Relaxed structures from a DFT study of CHCHCHC adsorbed on Al/Cu-terminated θ-CuAl2(101)

They can include metastable forms and reference structures, such as a clean host or a free molecule. Learned potentials proposed many of the starting structures, and made any amorphous part.

A slab (Al48C4Cu24H3), relaxed in rev-vdW-DF2 with the first 30 atoms held:
79
Lattice="12.0884 0 0 -3.0221 11.6434 0 0 0 22.5" pbc="T T F"
Al 3.979 2.763 6
Al 10.023 2.763 6
Al 0.957 6.644 6
Al 7.001 6.644 6
Al -2.065 10.525 6
Al 3.979 10.525 6
Cu 0 1.254 6.348
Cu 6.044 1.254 6.348
Cu 3.022 5.135 6.348
Cu 9.066 5.135 6.348
Cu 0 9.016 6.348
Cu 6.044 9.016 6.348
Al 0.957 3.626 6.696
Al 7.001 3.626 6.696
Al 3.979 7.507 6.696
Al 10.023 7.507 6.696
Al 0.957 11.388 6.696
Al 7.001 11.388 6.696
Al 2.065 1.235 7.896
Al 8.11 1.235 7.896
Al -0.957 5.116 7.896
Al 5.088 5.116 7.896
Al 2.065 8.997 7.896
Al 8.11 8.997 7.896
Cu 3.022 3.607 8.244
Cu 9.066 3.607 8.244
Cu 0 7.488 8.244
Cu 6.044 7.488 8.244
Cu 3.022 11.369 8.244
Cu 9.066 11.369 8.244
Al 5.094 2.099 8.588
Al 11.104 2.079 8.579
Al 8.073 5.942 8.573
Al 2.073 5.968 8.585
Al -0.958 9.843 8.607
Al 5.035 9.839 8.59
Al 0.971 3.549 9.731
Al 9.999 7.412 9.668
Al 7.009 11.312 9.749
Al 0.943 11.35 9.738
Al 7.026 3.559 9.765
Al 3.985 7.447 9.788
Cu 9.049 2.026 10.139
Cu 3.037 2.066 10.124
Cu 0.015 5.886 10.083
Cu 9.089 9.816 10.136
Cu 6.073 5.946 10.177
Cu 2.923 9.772 10.18
Al 0.944 0.614 10.43
Al 7.003 0.465 10.529
Al 4.057 4.372 10.474
Al 10.053 4.357 10.485
Al 7.102 8.23 10.514
Al 0.788 8.23 10.741
Al 2.052 5.807 11.616
Al 5.109 9.73 11.557
Al 5.073 2.023 11.674
Al 11.077 2 11.662
Al 8.169 5.896 11.67
Al -1.216 10.159 11.919
Cu 9.106 0.406 12.023
Cu 3.047 0.552 12.024
Cu 0.035 4.297 12.02
Cu 6.136 4.311 12.04
Cu 9.243 8.202 12.031
Cu 3.043 8.17 12.099
Al 7.757 2.507 12.35
Al -1.176 6.406 12.251
Al 7.769 10.305 12.341
Al 1.875 10.648 12.305
Al 1.677 2.564 12.352
Al 4.704 6.37 12.355
C -0.518 8.383 12.439
C 2.241 9.293 13.702
C -0.042 8.226 13.809
C 1.198 8.573 14.343
H 3.082 9.519 14.373
H -0.744 7.788 14.532
H 1.353 8.277 15.388

A slab (Al48C4Cu24H3), relaxed in rev-vdW-DF2 with the first 30 atoms held:
79
Lattice="12.0884 0 0 -3.0221 11.6434 0 0 0 22.5" pbc="T T F"
Al 3.979 2.763 6
Al 10.023 2.763 6
Al 0.957 6.644 6
Al 7.001 6.644 6
Al -2.065 10.525 6
Al 3.979 10.525 6
Cu 0 1.254 6.348
Cu 6.044 1.254 6.348
Cu 3.022 5.135 6.348
Cu 9.066 5.135 6.348
Cu 0 9.016 6.348
Cu 6.044 9.016 6.348
Al 0.957 3.626 6.696
Al 7.001 3.626 6.696
Al 3.979 7.507 6.696
Al 10.023 7.507 6.696
Al 0.957 11.388 6.696
Al 7.001 11.388 6.696
Al 2.065 1.235 7.896
Al 8.11 1.235 7.896
Al -0.957 5.116 7.896
Al 5.088 5.116 7.896
Al 2.065 8.997 7.896
Al 8.11 8.997 7.896
Cu 3.022 3.607 8.244
Cu 9.066 3.607 8.244
Cu 0 7.488 8.244
Cu 6.044 7.488 8.244
Cu 3.022 11.369 8.244
Cu 9.066 11.369 8.244
Al 5.043 2.08 8.591
Al 11.141 2.095 8.614
Al 2.054 5.968 8.589
Al 8.077 5.954 8.614
Al -0.981 9.828 8.582
Al 5.066 9.845 8.582
Al 10.016 7.447 9.749
Al 3.997 7.462 9.747
Al 0.977 11.305 9.696
Al 0.967 3.629 9.792
Al 6.993 3.555 9.758
Al 7.008 11.319 9.754
Cu 9.032 2.029 10.122
Cu -0.014 5.933 10.136
Cu 3.016 9.803 10.136
Cu 9.05 9.795 10.135
Cu 2.989 2.06 10.184
Cu 5.992 5.916 10.16
Al 0.967 0.451 10.499
Al 6.999 0.489 10.499
Al 9.962 4.428 10.464
Al 1.022 8.22 10.49
Al 7.015 8.256 10.502
Al 3.82 4.441 10.606
Al 5.045 1.998 11.612
Al 11.036 1.959 11.616
Al 5.066 9.767 11.644
Al 8.087 5.924 11.704
Al -1.007 9.726 11.656
Cu 3.079 0.329 11.927
Cu 9.065 0.425 12.028
Cu -0.202 4.258 12.002
Cu 6.053 4.312 12.026
Al 1.92 6.007 12.004
Cu 3.096 8.232 12.032
Cu 9.066 8.2 12.039
Al 1.619 2.483 12.242
Al 7.694 2.511 12.337
Al 4.692 6.426 12.345
Al -0.967 6.946 12.337
Al 7.711 10.299 12.341
Al 1.714 10.271 12.352
C 0.365 5.783 13.268
C 1.922 2.989 14.123
C 0.1 4.755 14.171
H 2.702 2.492 14.714
H -0.858 4.744 14.716
C 1.144 3.886 14.759
H 1.266 4.037 15.844

A slab (Al48C4Cu24H3), relaxed in rev-vdW-DF2 with the first 30 atoms held:
79
Lattice="12.0884 0 0 -3.0221 11.6434 0 0 0 22.5" pbc="T T F"
Al 3.979 2.763 6
Al 10.023 2.763 6
Al 0.957 6.644 6
Al 7.001 6.644 6
Al -2.065 10.525 6
Al 3.979 10.525 6
Cu 0 1.254 6.348
Cu 6.044 1.254 6.348
Cu 3.022 5.135 6.348
Cu 9.066 5.135 6.348
Cu 0 9.016 6.348
Cu 6.044 9.016 6.348
Al 0.957 3.626 6.696
Al 7.001 3.626 6.696
Al 3.979 7.507 6.696
Al 10.023 7.507 6.696
Al 0.957 11.388 6.696
Al 7.001 11.388 6.696
Al 2.065 1.235 7.896
Al 8.11 1.235 7.896
Al -0.957 5.116 7.896
Al 5.088 5.116 7.896
Al 2.065 8.997 7.896
Al 8.11 8.997 7.896
Cu 3.022 3.607 8.244
Cu 9.066 3.607 8.244
Cu 0 7.488 8.244
Cu 6.044 7.488 8.244
Cu 3.022 11.369 8.244
Cu 9.066 11.369 8.244
Al 5.076 2.087 8.583
Al 11.117 2.077 8.578
Al 2.054 5.955 8.614
Al 8.105 5.968 8.579
Al -0.979 9.845 8.577
Al 5.088 9.854 8.585
Al 3.986 7.46 9.733
Al 0.975 3.554 9.768
Al 6.993 3.552 9.778
Al 10.052 7.453 9.795
Al 0.975 11.329 9.753
Al 7.017 11.339 9.751
Cu 3.023 2.047 10.132
Cu 9.052 2.033 10.149
Cu 6.026 5.926 10.13
Cu 3.029 9.809 10.14
Cu 0.008 5.941 10.194
Cu 9.049 9.797 10.162
Al 10.124 4.298 10.423
Al 0.976 0.507 10.493
Al 7.005 0.504 10.491
Al 4.014 4.399 10.541
Al 1.008 8.252 10.514
Al 6.989 8.275 10.475
Al 8.065 5.684 11.464
Al 5.047 2.011 11.647
Al -0.936 9.814 11.566
Al 11.104 1.972 11.66
Al 2.087 5.902 11.704
Al 5.04 9.779 11.698
Cu 3.077 0.44 12.024
Cu 9.075 0.43 12.036
Cu 0.086 4.281 12.04
Cu 3.07 8.2 12.028
Cu 9.112 8.282 12.08
Cu 6.052 4.318 12.169
Al 7.697 2.492 12.349
Al 5.011 6.733 12.297
Al 7.725 10.35 12.33
Al 1.7 2.499 12.358
Al -1.417 6.211 12.372
Al 1.713 10.305 12.353
C 8.818 6.555 13.07
C 5.818 5.659 13.803
C 8.198 6.518 14.329
H 4.98 5.287 14.415
C 6.891 6.069 14.631
H 8.786 6.822 15.206
H 6.691 6.025 15.71

A slab (Al48C4Cu24H3), relaxed in rev-vdW-DF2 with the first 30 atoms held:
79
Lattice="12.0884 0 0 -3.0221 11.6434 0 0 0 22.5" pbc="T T F"
Al 3.979 2.763 6
Al 10.023 2.763 6
Al 0.957 6.644 6
Al 7.001 6.644 6
Al -2.065 10.525 6
Al 3.979 10.525 6
Cu 0 1.254 6.348
Cu 6.044 1.254 6.348
Cu 3.022 5.135 6.348
Cu 9.066 5.135 6.348
Cu 0 9.016 6.348
Cu 6.044 9.016 6.348
Al 0.957 3.626 6.696
Al 7.001 3.626 6.696
Al 3.979 7.507 6.696
Al 10.023 7.507 6.696
Al 0.957 11.388 6.696
Al 7.001 11.388 6.696
Al 2.065 1.235 7.896
Al 8.11 1.235 7.896
Al -0.957 5.116 7.896
Al 5.088 5.116 7.896
Al 2.065 8.997 7.896
Al 8.11 8.997 7.896
Cu 3.022 3.607 8.244
Cu 9.066 3.607 8.244
Cu 0 7.488 8.244
Cu 6.044 7.488 8.244
Cu 3.022 11.369 8.244
Cu 9.066 11.369 8.244
Al 5.078 2.086 8.593
Al 11.116 2.092 8.584
Al 2.055 5.962 8.587
Al 8.092 5.957 8.584
Al -0.971 9.843 8.61
Al 5.053 9.836 8.591
Al 7.024 3.554 9.747
Al 0.968 11.351 9.746
Al 0.967 3.583 9.758
Al 3.994 7.427 9.797
Al 10.029 7.444 9.783
Al 7.025 11.327 9.752
Cu 9.049 2.029 10.139
Cu 2.999 2.051 10.115
Cu 6.023 5.882 10.123
Cu 9.038 9.77 10.123
Cu -0.005 5.979 10.186
Cu 2.974 9.772 10.159
Al 0.957 0.509 10.477
Al 6.996 0.477 10.502
Al 4.017 4.333 10.473
Al 10.042 4.361 10.478
Al 6.998 8.197 10.482
Al 0.953 8.311 10.684
Al 5.09 9.795 11.536
Al 11.085 2.001 11.632
Al 8.023 5.774 11.636
Al 2.076 5.854 11.585
Al 5.019 1.944 11.674
Cu 9.114 0.415 12.023
Cu 2.979 0.485 11.999
Cu 6.068 4.212 12.018
Cu 0.024 4.312 12.026
Cu 8.946 8.089 12.043
Al -1.413 9.927 11.963
Cu 3.257 8.138 12.133
Al 7.709 2.459 12.345
Al 1.802 10.494 12.341
Al 1.648 2.525 12.356
Al 4.737 6.238 12.385
Al -1.454 6.313 12.357
Al 7.701 10.243 12.353
C 0.264 9.098 12.481
C 0.563 8.425 13.683
C 2.77 9.49 13.743
H -0.2 7.891 14.272
C 1.867 8.54 14.255
H 3.694 9.663 14.304
H 2.101 7.952 15.152

A slab (Al48C4Cu24H3), relaxed in rev-vdW-DF2 with the first 30 atoms held:
79
Lattice="12.0884 0 0 -3.0221 11.6434 0 0 0 22.5" pbc="T T F"
Al 3.979 2.763 6
Al 10.023 2.763 6
Al 0.957 6.644 6
Al 7.001 6.644 6
Al -2.065 10.525 6
Al 3.979 10.525 6
Cu 0 1.254 6.348
Cu 6.044 1.254 6.348
Cu 3.022 5.135 6.348
Cu 9.066 5.135 6.348
Cu 0 9.016 6.348
Cu 6.044 9.016 6.348
Al 0.957 3.626 6.696
Al 7.001 3.626 6.696
Al 3.979 7.507 6.696
Al 10.023 7.507 6.696
Al 0.957 11.388 6.696
Al 7.001 11.388 6.696
Al 2.065 1.235 7.896
Al 8.11 1.235 7.896
Al -0.957 5.116 7.896
Al 5.088 5.116 7.896
Al 2.065 8.997 7.896
Al 8.11 8.997 7.896
Cu 3.022 3.607 8.244
Cu 9.066 3.607 8.244
Cu 0 7.488 8.244
Cu 6.044 7.488 8.244
Cu 3.022 11.369 8.244
Cu 9.066 11.369 8.244
Al 5.053 2.074 8.591
Al 11.118 2.081 8.61
Al 2.055 5.967 8.592
Al 8.094 5.974 8.583
Al -0.969 9.842 8.586
Al 5.07 9.839 8.584
Al 0.97 3.588 9.748
Al 4.002 7.434 9.747
Al 7.024 3.565 9.752
Al 10.035 7.462 9.759
Al 0.972 11.308 9.794
Al 7.007 11.325 9.783
Cu 9.036 2.008 10.121
Cu -0.022 5.931 10.117
Cu 6.027 5.91 10.139
Cu 3.001 9.763 10.123
Cu 2.973 2.01 10.16
Cu 9.061 9.857 10.185
Al 6.998 0.435 10.481
Al 3.973 4.358 10.504
Al 10.024 4.391 10.476
Al 0.995 8.213 10.474
Al 7.02 8.241 10.479
Al 0.952 0.546 10.683
Al 5.09 2.032 11.534
Al 8.063 5.881 11.632
Al -0.948 9.734 11.586
Al 5.002 9.655 11.636
Al 1.999 5.826 11.673
Cu 8.944 0.325 12.042
Al 10.669 2.169 11.959
Cu 6.092 4.296 12.023
Cu -0.039 4.362 12
Cu 3.046 8.094 12.019
Cu 9.091 8.191 12.027
Cu 3.255 0.375 12.128
Al 1.799 2.713 12.347
Al 4.687 6.341 12.344
Al 7.7 2.48 12.353
Al -1.373 6.403 12.356
Al 1.713 10.121 12.383
Al 7.617 10.197 12.357
C 0.25 1.326 12.476
C 0.529 0.659 13.687
C 2.747 1.698 13.757
H 11.842 0.143 14.274
C 1.827 0.768 14.272
H 3.669 1.864 14.324
H 2.044 0.189 15.179
